Simulation summary

Crystal  System  Method  Remark  Result
Hf0.5Zr0.5O2:Ba (Pca2₁, 3.12% cation-site substitution, 1.56% of O sites vacant for charge balance)  (111) film, equibiaxial strain +3%, one SQS realization, cell contents Zr16Hf15BaO63  r2SCAN+rVV10  not checked against measurements  cell parameter a 5.342 Å; lattice parameter b 5.110 Å; c-axis lattice parameter 5.138 Å
zinc blende GaN with Mg on 16.7% of the cation sites and Si on 16.7% of the cation sites  stress-free, one quasi-random Ga32Mg8Si8N48 cell  PBEsol  not checked against measurements  cell parameter a 4.471 Å
B3-type AlN with Yb at 8.33% cation-site occupancy  zero pressure, one Al44Yb4N48 SQS  r2SCAN  not checked against measurements  cell parameter a 4.435 Å
16-formula-unit anatase TiO2 supercell with 1 Ge substituted for Ti  unstressed P-4m2 structure, a ≤ b in the ideal anatase setting  LDA  not checked against measurements  lattice parameter along the a axis 3.733 Å; b 3.733 Å; c-axis lattice constant 9.479 Å; cell volume per formula unit 33.03 Å^3